ωB97M-V//r²SCAN+rVV10 gives Si3H8 adsorbed on Si(110), with one H on each top Si atom (1.25 nm² cell) (remark: not checked against measurements) a ΔE_ads for the molecularly adsorbed state (negative = stable) of -0.44 eV.

r²SCAN+rVV10 predicts that HfCl4 adsorbed on a full inhibitor layer of aniline (bound by aniline + NH2* → C6H6N* + NH3; 3.8 per nm²) on aminated monoclinic HfO2(001), with 3.8 bridging NH2 and 3.8 bridging OH per nm² (1.06 nm² cell) (remark: not checked against measurements; the slab has a lower form) has a ΔE_ads for the molecularly adsorbed state (negative = stable) of -0.87 eV.

r²SCAN+rVV10 gives H2 adsorbed on Cu2O(100) with 5.6 bridging OH per nm² (a model of copper's native oxide), carrying the product of O-H* + Ru(dmpd)2 → O-Ru(dmpd)* + Hdmpd (1.43 nm² cell) (remark: not checked against measurements; a bond of the adsorbed molecule is much longer than in the gas; the precursor's own reaction is doubtful; the reference surface relaxed to a lower form) a ΔE_ads for the molecularly adsorbed state (negative = stable) of -0.22 eV.

HSE06-D3(BJ)//r²SCAN+rVV10 gives TiCl4 adsorbed on a full inhibitor layer of acetylacetone (enol) (bound by Hacac + OH* → C5H7O2* + H2O; 2.0 per nm²), less one molecule per cell, on amorphous TiO2 film surface with an areal OH density of 4.1/nm² (1.46 nm² surface unit cell) (remark: not checked against measurements; a better pose may have been missed; one patch of a glass that a learned potential made) a ΔE_ads for the molecularly adsorbed state (negative = stable) of -1.22 eV.

ωB97M-V//r²SCAN+rVV10 gives bis(acetylacetonato)dioxomolybdenum adsorbed on amorphous Al2O3 film surface with an areal OH density of 7.2/nm² (2.22 nm² surface unit cell) (remark: not checked against measurements; includes a surface proton's move; one patch of a glass that a learned potential made; the slab has a lower form) a ΔE_ads for the molecularly adsorbed state (negative = stable) of -2.09 eV.

RPBE//r²SCAN+rVV10 predicts that H2 adsorbed on a full inhibitor layer of hexafluoroacetylacetone (enol) (bound by Hhfac → C5HO2F6* + ½ H2; 2.8 per nm²) on clean TiN(100) (1.78 nm² surface unit cell) (remark: r2SCAN+rVV10 missed its lab check on layers' densities and losses) has a ΔE_ads for the molecularly adsorbed state (negative = stable) of 0.16 eV.

rev-vdW-DF2//r²SCAN+rVV10 gives dicarbonyl(cyclopentadienyl)cobalt adsorbed on a full inhibitor layer of acetic acid (bound by AcOH + OH* → C2H3O2* + H2O; 3.4 per nm²) on amorphous SiO2 film surface with an areal OH density of 4.1/nm² (1.45 nm² surface unit cell) (remark: not checked against measurements; one patch of a glass that a learned potential made; the slab has a lower form) a ΔE_ads for the molecularly adsorbed state (negative = stable) of -0.56 eV.

optB88-vdW//r²SCAN+rVV10 gives HfCl4 adsorbed on a full inhibitor layer of butanethiol (bound by BuSH → C4H9S* + ½ H2; 5.0 per nm²), less one molecule per cell, on Mo(110)-(2×1)-O (0.5 ML, threefold hollow sites) (1.82 nm² surface unit cell) (remark: not checked against measurements; the reference layer relaxed to a lower form) a ΔE_ads for the molecularly adsorbed state (negative = stable) of -0.58 eV.

rev-vdW-DF2//r²SCAN+rVV10 gives H2 adsorbed on a full inhibitor layer of butyltrihydroxysilane (bound by Si(nBu)(OH)3 → SiC4H11O3* + ½ H2; 5.1 per nm²) on bare Ru(0001) (1.57 nm² cell) (remark: r2SCAN+rVV10 missed its lab check on layers' densities and losses) a ΔE_ads for the molecularly adsorbed state (negative = stable) of -0.12 eV.

r²SCAN+rVV10 gives tricarbonyl(trimethylenemethane)ruthenium adsorbed on a full inhibitor layer of aniline (bound by aniline + OH* → C6H6N* + H2O; 3.3 per nm²) on hydroxylated hexagonal La2O3(0001), with 10.0 OH per nm² (1.20 nm² cell) (remark: not checked against measurements; includes a rearrangement of the surface; the slab has a lower form; the surface has many forms, and lower ones may exist) a ΔE_ads for the molecularly adsorbed state (negative = stable) of -0.70 eV.

HSE06-D3(BJ)//r²SCAN+rVV10 predicts that MoF6 adsorbed on amorphous InGaZnO4 film surface with an areal OH density of 6.9/nm² (1.16 nm² surface unit cell) (remark: not checked against measurements; a lower, reacted state exists; includes a rearrangement of the surface; one patch of a glass that a learned potential made; the slab has a lower form) has a ΔE_ads for the molecularly adsorbed state (negative = stable) of -2.18 eV.

rev-vdW-DF2//r²SCAN+rVV10 predicts that MoO2Cl2 adsorbed on a full inhibitor layer of aniline (bound by aniline → C6H6N* + ½ H2; 3.0 per nm²) on clean Rh(111) surface (0.99 nm² surface unit cell) (remark: not checked against measurements; its electronic state is in doubt; r2SCAN+rVV10's magnetism here may be an artefact) has a ΔE_ads for the molecularly adsorbed state (negative = stable) of -0.87 eV.

r²SCAN+rVV10 predicts that MoO2Cl2 adsorbed on a full inhibitor layer of acetylacetone (enol) (bound by Hacac + OH* → C5H7O2* + H2O; 3.1 per nm²), less one molecule per cell, on amorphous Ta2O5 film surface with an areal OH density of 4.7/nm² (1.27 nm² surface unit cell) (remark: not checked against measurements; one patch of a glass that a learned potential made; the slab has a lower form) has a ΔE_ads for the molecularly adsorbed state (negative = stable) of -1.60 eV.

optB88-vdW//r²SCAN+rVV10 gives (benzene)(1,3-cyclohexadiene)ruthenium adsorbed on clean Cu(111) surface (0.88 nm² surface unit cell) (remark: not checked against measurements) a ΔE_ads for the molecularly adsorbed state (negative = stable) of -0.81 eV.

ωB97M-V//r²SCAN+rVV10 predicts that tetrakis(dimethylamido)hafnium adsorbed on a full inhibitor layer of (dimethylamino)trimethylsilane (bound by SiMe3(NMe2) + H* → SiC3H9* + C2H7N; 3.3 per nm²), less one molecule per cell, on OH/H-terminated Si0.5Ge0.5(100) (Si-OH and Ge-H on every dimer, alternating from side to side along the row) (1.22 nm² surface unit cell) (remark: not checked against measurements; one random arrangement of the alloy) has a ΔE_ads for the molecularly adsorbed state (negative = stable) of -0.96 eV.

rev-vdW-DF2//r²SCAN+rVV10 predicts that bis(tert-butylimido)bis(dimethylamido)molybdenum adsorbed on wurtzite-structure (B4) CoO(0001) with 5.7 bridging OH per nm², standing in for the native oxide of cobalt (1.40 nm² surface unit cell) (remark: not checked against measurements; this method nearly closes the oxide's gap) has a ΔE_ads for the molecularly adsorbed state (negative = stable) of -1.42 eV.

rev-vdW-DF2//r²SCAN+rVV10 predicts that MoCl5 adsorbed on a full inhibitor layer of butanethiol (bound by BuSH → C4H9S* + ½ H2; 6.5 per nm²), less one molecule per cell, on clean NiAl(110) (0.92 nm² surface unit cell) (remark: not checked against measurements; the adsorbed precursor is ionized, so this holds only at about one per cell; the reference layer relaxed to a lower form) has a ΔE_ads for the molecularly adsorbed state (negative = stable) of -1.32 eV.

r²SCAN+rVV10 predicts that bis(cyclopentadienyl)ruthenium adsorbed on clean Co(0001) surface (0.84 nm² surface unit cell) (remark: crowded by its periodic images; the adsorbed molecule has a nearly broken bond) has a ΔE_ads for the molecularly adsorbed state (negative = stable) of -1.51 eV.

optB88-vdW//r²SCAN+rVV10 gives tricarbonyl(trimethylenemethane)ruthenium adsorbed on a full inhibitor layer of pinacolborane (bound by HBpin + H* → BC6H12O2* + H2; 1.7 per nm²) on a-Si3N4 with an areal density of 4.3 per nm² for NH2 and 4.3 per nm² for NH (1.16 nm² surface unit cell) (remark: not checked against measurements; one patch of a glass that a learned potential made; the slab has a lower form) a ΔE_ads for the molecularly adsorbed state (negative = stable) of -0.76 eV.

r²SCAN+rVV10 predicts that triisobutylaluminium adsorbed on a full inhibitor layer of (dimethylamino)trimethylsilane (bound by SiMe3(NMe2) → SiC5H14N* + ½ H2; 2.0 per nm²) on clean W(110) surface (1.48 nm² surface unit cell) (remark: not checked against measurements) has a ΔE_ads for the molecularly adsorbed state (negative = stable) of -0.84 eV.

optB88-vdW//r²SCAN+rVV10 predicts that tetrakis(dimethylamido)hafnium adsorbed on a full inhibitor layer of butanethiol (bound by BuSH + OH* → C4H9S* + H2O; 5.5 per nm²) on hydroxylated wurtzite ZnO(0001), with 5.6 bridging OH per nm² (1.44 nm² cell) (remark: not checked against measurements; the polar slab has an unscreened field) has a ΔE_ads for the molecularly adsorbed state (negative = stable) of -0.76 eV.

HSE06-D3(BJ)//r²SCAN+rVV10 gives HfCl4 adsorbed on a full inhibitor layer of trimethoxy(propyl)silane (bound by Si(nPr)(OMe)3 + H* → SiC5H13O2* + CH4O; 2.0 per nm²), less one molecule per cell, on a-WO3 with 4.1 OH/nm² (W native oxide model) (1.46 nm² surface unit cell) (remark: not checked against measurements; one patch of a glass that a learned potential made) a ΔE_ads for the molecularly adsorbed state (negative = stable) of -1.62 eV.

r²SCAN+rVV10 predicts that tetrakis(dimethylamido)hafnium adsorbed on a full inhibitor layer of acetic acid (bound by AcOH + OH* → C2H3O2* + H2O; 4.5 per nm²) on hydroxylated m-ZrO2(-111) with 4.5 bridging OH/nm² (1.33 nm² surface unit cell) (remark: not checked against measurements) has a ΔE_ads for the molecularly adsorbed state (negative = stable) of -0.88 eV.

rev-vdW-DF2//r²SCAN+rVV10 gives MoCl5 adsorbed on a full inhibitor layer of butanal (bound by butanal → C4H7O* + ½ H2; 5.4 per nm²), less one molecule per cell, on clean Pt(111) surface (1.67 nm² surface unit cell) (remark: not checked against measurements; it binds more strongly between the inhibitors; the adsorbed precursor is ionized, so this holds only at about one per cell; the reference layer relaxed to a lower form) a ΔE_ads for the molecularly adsorbed state (negative = stable) of -0.78 eV.

r²SCAN+rVV10 predicts that tricarbonyl(trimethylenemethane)ruthenium adsorbed on a full inhibitor layer of (dimethylamino)trimethylsilane (bound by SiMe3(NMe2) → SiC5H14N* + ½ H2; 1.9 per nm²), less one molecule per cell, on bare Ir(111) (1.59 nm² cell) (remark: not checked against measurements) has a ΔE_ads for the molecularly adsorbed state (negative = stable) of -1.26 eV.

rev-vdW-DF2//r²SCAN+rVV10 predicts that tricarbonyl(trimethylenemethane)ruthenium adsorbed on a full inhibitor layer of ethanol (bound by EtOH + OH* → C2H5O* + H2O; 3.4 per nm²), less one molecule per cell, on amorphous MoO3 with 4.1 OH per nm² (a model of molybdenum's native oxide) (1.46 nm² cell) (remark: not checked against measurements; one patch of a glass that a learned potential made) has a ΔE_ads for the molecularly adsorbed state (negative = stable) of -0.56 eV.

optB88-vdW//r²SCAN+rVV10 predicts that tricarbonyl(trimethylenemethane)ruthenium adsorbed on a full inhibitor layer of butylphosphonic acid (bound by BuPO3H2 + OH* → PC4H10O3* + H2O; 3.8 per nm²), less one molecule per cell, on disordered RuO2 layer on Ru(0001), with 3.8 OH per nm² (a model of ruthenium's native oxide) (1.57 nm² cell) (remark: not checked against measurements; its electronic state is in doubt; one patch of a glass that a learned potential made; the reference layer relaxed to a lower form) has a ΔE_ads for the molecularly adsorbed state (negative = stable) of -0.78 eV.

ωB97M-V//r²SCAN+rVV10 gives SiHCl3 adsorbed on Ge(100)-(2×1), with one H on each dimer atom (1.28 nm² cell) (remark: not checked against measurements) a ΔE_ads for the molecularly adsorbed state (negative = stable) of -0.42 eV.

rev-vdW-DF2//r²SCAN+rVV10 gives bis(ethylbenzene)molybdenum adsorbed on clean C54-TiSi2(001) surface (1.57 nm² surface unit cell) (remark: not checked against measurements; a structure isn't fully relaxed; the adsorbed molecule has a nearly broken bond; the slab has a lower form) a ΔE_ads for the molecularly adsorbed state (negative = stable) of -2.62 eV.

optB88-vdW//r²SCAN+rVV10 gives bis(ethylcyclopentadienyl)ruthenium adsorbed on pristine NiSi(010) in the Pnma setting, where b is the smallest lattice parameter (1.13 nm² surface unit cell) (remark: not checked against measurements; crowded by its periodic images; the adsorbed molecule has a nearly broken bond; the slab has a lower form) a ΔE_ads for the molecularly adsorbed state (negative = stable) of -1.98 eV.